Computed values

When polar orthorhombic (Pca21) HfO2 ((111) film at -2% biaxial strain, lowest unconstrained path found for polarization reversal in 32 formula units) is calculated with r²SCAN+rVV10 (remark: not checked against measurements), the switching barrier is 29.3 meV per formula unit. We ran HSE06 on r²SCAN+rVV10 geometries on Y,Ce-codoped polar orthorhombic (Pca2_1) HfO2 with Y on 6.25% and Ce on 3.12% of the cation sites and compensating vacancies on 1.56% of the O sites (σ = 0, Hf29Y2CeO63 SQS (one configuration), homogeneous P reversal through Pbcm, O anions traversing the metal planes) (remark: not checked against measurements) and found that its switching barrier is 187.4 meV per formula unit. We ran r²SCAN+rVV10 on polar orthorhombic (Pca21) Hf0.5Zr0.5O2 with Ge on 6.25% of the cation sites ((001) film at 0% biaxial strain, one quasi-random Hf15Zr15Ge2O64 cell, uniform polarization reversal with the polar and spacer layers swapping roles) (remark: not checked against measurements) and found that its switching barrier is 31.8 meV per formula unit, its energy of the reversed state relative to the start, with the dopants left in place is 0.0 meV per formula unit and its spontaneous polarization (half the charge switched along c) is 44.2 μC/cm². When polar orthorhombic Hf0.5Zr0.5O2 (space group 29) with cation-site Y at 6.25% and compensating O vacancies on 1.56% of the O sublattice ((001) epitaxial film, biaxial strain of +1%, alloy modelled by one Hf15Zr15Y2O63 SQS, spatially uniform switching where the spacer layers turn polar and the polar layers turn into spacers) is calculated with PBEsol (remark: not checked against measurements), the switching barrier is 30.0 meV per formula unit, the energy of the reversed state relative to the start, with the dopants left in place is 13.7 meV per formula unit and the spontaneous polarization (half the charge switched along c) is 45.8 μC/cm². We ran LDA on polar orthorhombic Hf0.5Zr0.5O2 (space group 29) with cation-site Sb at 18.8% and compensating O vacancies on 4.69% of the O sublattice (stress-free, single Hf13Zr13Sb6O61 special quasirandom structure, lowest-barrier path found without constraints for polarization reversal in 32 formula units) (remark: not checked against measurements) and found that its switching barrier is 68.3 meV per formula unit. When La-doped wurtzite Al0.75Sc0.25N with La on 8.33% of cation sites ((0001) film, 0% biaxial strain, Al32Sc12La4N48 SQS cell, homogeneous polarization switching via the h-BN-like structure) is calculated with PBEsol (remark: not checked against measurements), the switching barrier is 296.5 meV per formula unit, the energy of the reversed state relative to the start, with the dopants left in place is 20.5 meV per formula unit and the spontaneous polarization (half the charge switched along c) is 109.0 μC/cm². We ran PBEsol on Mo-substituted orthorhombic Pca2_1 ZrO2 (Mo on 12.5% of cation sites) compensated by vacancies on 6.25% of cation sites (stress-free, single Zr26Mo4O64 special quasirandom structure, lowest-barrier path found without constraints for polarization reversal in 32 formula units) (remark: not checked against measurements) and found that its switching barrier is 14.3 meV per formula unit. When polar orthorhombic HfO2 (space group 29) with cation-site Sr at 3.12% and compensating O vacancies on 1.56% of the O sublattice ((001) epitaxial film, +1% biaxial strain, alloy modeled by one Hf31SrO63 SQS, polarization reversal of 32 formula units along the lowest path found without constraints) is calculated with PBEsol (remark: not checked against measurements), the switching barrier is 22.6 meV per formula unit.